{"formula": "orthorhombic ordered Ge0.5Si0.5O2 (010)", "sg": "Cmmm, #65", "case": "12.3 Å film", "xc": "PBE", "electron affinity [eV]": 5.38}
{"formula": "orthorhombic ordered Ta0.5Nb0.5N (100)", "sg": "Imm2, #44", "case": "4.4 Å film", "xc": "PBE", "density of states within about 0.2 eV of the Fermi level [states/eV per atom]": 0.881}